DFT results

underdense amorphous InGaZnO4 of density 5.24 g/cm³, O atom (bonded to 2 In, 1 Ga and 1 Zn at 1.87 to 2.27 Å), sample 4, generated by quenching, no defect introduced
functional: r²SCAN with semicore states
remark: such values missed their lab check; a learned potential made the glass
quadrupole coupling C_Q of ¹⁷O: -3.08 MHz